Calculated properties

When Y3CoSn2 in Pnma is calculated with r²SCAN, the occupation n_5p per Sn atom is 3.3 and the Sn 5p-band center vs. E_F (occupied states) is -2.25 eV.

We ran r2SCAN+U on Ti2O2(PO4) in C2/m and found that its occupation n_3d per Ti atom is 2.0, its VBM-referenced center of mass of the occupied Ti 3d partial DOS is -4.70 eV, its occupation n_3p per P atom is 1.0, its VBM-referenced center of mass of the occupied P 3p partial DOS is -8.22 eV, its occupation n_2p per O atom is 5.0 and its VBM-referenced center of mass of the occupied O 2p partial DOS is -5.49 eV.

We ran r²SCAN on Sc3HfIn4 in Pmma and found that its occupation n_3d per Sc atom is 1.9, its Sc 3d-band center vs. E_F (occupied states) is -1.48 eV, its occupation n_5d per Hf atom is 3.1, its Hf 5d-band center vs. E_F (occupied states) is -1.85 eV, its occupation n_5s per In atom is 1.1 and its In 5s-band center vs. E_F (occupied states) is -6.10 eV.

We ran r²SCAN on Sc4Ir3Pd in P4/mmm and found that its occupation n_3d per Sc atom is 1.8, its Sc 3d-band center vs. E_F (occupied states) is -2.90 eV, its occupation n_5d per Ir atom is 8.1, its Ir 5d-band center vs. E_F (occupied states) is -3.07 eV, its occupation n_4d per Pd atom is 9.3 and its Pd 4d-band center vs. E_F (occupied states) is -3.65 eV.

We ran r²SCAN on Sc2Cr4Si3C3 in C2/c and found that its occupation n_3d per Sc atom is 1.9, its Sc 3d-band center vs. E_F (occupied states) is -3.04 eV, its occupation n_3d per Cr atom is 5.1, its Cr 3d-band center vs. E_F (occupied states) is -2.69 eV, its occupation n_3p per Si atom is 2.9 and its occupation n_2p per C atom is 3.2.

We ran r2SCAN+rVV10 on Cu3InTe4 in P-4m2 and found that its occupation n_3d per Cu atom is 9.7, its Cu 3d-band center vs. E_F (occupied states) is -2.56 eV, its occupation n_5s per In atom is 1.2, its In 5s-band center vs. E_F (occupied states) is -6.30 eV, its occupation n_5p per In atom is 1.7 and its occupation n_5s per Te atom is 1.8.

We ran r²SCAN on Sr3MgAl8 in R3m and found that its occupation n_3p per Al atom is 2.5 and its Al 3p-band center vs. E_F (occupied states) is -2.75 eV.

We ran r²SCAN on Zr5Sn3Te in P63/mcm and found that its occupation n_5s per Te atom is 1.6, its Te 5s-band center vs. E_F (occupied states) is -13.28 eV, its occupation n_5p per Te atom is 4.1 and its Te 5p-band center vs. E_F (occupied states) is -5.02 eV.

We ran r2SCAN+rVV10 on Ba9Sb3N2 in P-3m1 and found that its occupation n_5p per Ba atom is 6.0, its Ba 5p-band center vs. E_F (occupied states) is -14.65 eV, its occupation n_5s per Sb atom is 1.8, its Sb 5s-band center vs. E_F (occupied states) is -9.29 eV, its occupation n_5p per Sb atom is 4.8 and its Sb 5p-band center vs. E_F (occupied states) is -2.53 eV.

When C6H10N4O8S2Zn in P-1 is calculated with r2SCAN+rVV10, the occupation n_2p per N atom is 3.4, the VBM-referenced center of mass of the occupied N 2p partial DOS is -4.77 eV, the occupation n_1s per H atom is 0.5, the VBM-referenced center of mass of the occupied H 1s partial DOS is -6.85 eV, the occupation n_3p per S atom is 1.5 and the VBM-referenced center of mass of the occupied S 3p partial DOS is -6.86 eV.

When AlNb3(AsO4)6 in R3 is calculated with r²SCAN, the occupation n_4p per As atom is 1.1, the VBM-referenced center of mass of the occupied As 4p partial DOS is -4.80 eV, the occupation n_2p per O atom is 4.9 and the VBM-referenced center of mass of the occupied O 2p partial DOS is -2.40 eV.

We ran r2SCAN+rVV10 on TiNb2Se6 in C2/m and found that its occupation n_3d per Ti atom is 2.7, its Ti 3d-band center vs. E_F (occupied states) is -2.95 eV, its occupation n_4d per Nb atom is 4.1, its occupation n_4p per Se atom is 4.4 and its Se 4p-band center vs. E_F (occupied states) is -3.34 eV.

We ran r²SCAN on CoRhSn4 in I4/mcm and found that its occupation n_5p per Sn atom is 2.6 and its Sn 5p-band center vs. E_F (occupied states) is -3.97 eV.

We ran r2SCAN+U on Ba2Co2ClF7 in P21/m and found that its occupation n_5p per Ba atom is 6.0, its VBM-referenced center of mass of the occupied Ba 5p partial DOS is -10.68 eV, its occupation n_3d per Co atom is 7.2, its VBM-referenced center of mass of the occupied Co 3d partial DOS is -2.26 eV, its occupation n_3p per Cl atom is 5.7 and its VBM-referenced center of mass of the occupied Cl 3p partial DOS is -2.34 eV.

When C16H15N3OS in P-1 is calculated with r2SCAN+rVV10, the occupation n_2p per N atom is 3.3, the VBM-referenced center of mass of the occupied N 2p partial DOS is -5.91 eV, the occupation n_3p per S atom is 4.4 and the VBM-referenced center of mass of the occupied S 3p partial DOS is -1.36 eV.

When Rb3KI4 in P2/c is calculated with r2SCAN+rVV10, the occupation n_4p per Rb atom is 6.0, the VBM-referenced center of mass of the occupied Rb 4p partial DOS is -9.37 eV, the occupation n_3p per K atom is 6.0, the VBM-referenced center of mass of the occupied K 3p partial DOS is -12.29 eV, the occupation n_5p per I atom is 5.7 and the VBM-referenced center of mass of the occupied I 5p partial DOS is -0.48 eV.